{"formula": "HfNiAl", "sg": "P-62m", "case": "r2SCAN structure", "xc": "PBEsol + Boltzmann transport with a constant mean free path", "remark": "not checked against measurements", "relative resistivity change in a transverse magnetic field (orbital effect, averaged over three axes, B times mean free path of 100 T nm) [%]": 1.2, "relative resistivity change in a transverse magnetic field (orbital effect, averaged over three axes, B times mean free path of 1000 T nm) [%]": 41, "orbital LMR at B × MFP = 100 T nm (mean of three axes) [%]": 0.47, "orbital LMR at B × MFP = 1000 T nm (mean of three axes) [%]": 14}
{"formula": "CaPd2P2", "sg": "I4/mmm", "case": "r2SCAN structure", "xc": "r2SCAN+SOC + Boltzmann transport with a constant mean free path", "remark": "not checked against measurements", "relative resistivity change in a transverse magnetic field (orbital effect, averaged over three axes, B times mean free path of 100 T nm) [%]": 0.25, "relative resistivity change in a transverse magnetic field (orbital effect, averaged over three axes, B times mean free path of 1000 T nm) [%]": 13, "orbital LMR at B × MFP = 100 T nm (mean of three axes) [%]": 0.20, "orbital LMR at B × MFP = 1000 T nm (mean of three axes) [%]": 12}